formula	symmetry	functional	remark	energy of mixing from PbCd4Te5 and PbCd4Se5 in the Imm2 structure [meV/atom]
PbCd4Te2Se3	Cm	r²SCAN	doubtful: the cell and its end members may not have kept one structure	-1.021